crystal, space group, case, theory, result
cubic InAs, "F-43m, #216", "in uniaxial strain normal to (110), lateral lattice held", r2SCAN, "in-plane normal stress in the [001] direction at the highest stress (tensile positive, compressive negative) 4.83 GPa; normal stress along the in-plane direction transverse to [001] at the highest stress (tensile positive, compressive negative) 2.20 GPa; smallest indium–arsenic separation at maximum stress between atoms that were neighbours at zero strain 2.69 Å; maximum In–As bond length at peak stress (bonds as defined in the unstrained crystal) 3.05 Å"
hexagonal ZnO, "P63mc, #186", "wurtzite structure, in biaxial tension in (0001), equal strains in the plane, free along its normal", r2SCAN, "in-plane normal stress in the [2-1-10] direction at the highest stress (tensile positive, compressive negative) 10.2 GPa; normal stress along the in-plane direction transverse to [2-1-10] at the highest stress (tensile positive, compressive negative) 10.2 GPa; smallest zinc–oxygen separation at maximum stress between atoms that were neighbours at zero strain 2.02 Å; maximum Zn–O bond length at peak stress (bonds as defined in the unstrained crystal) 2.02 Å"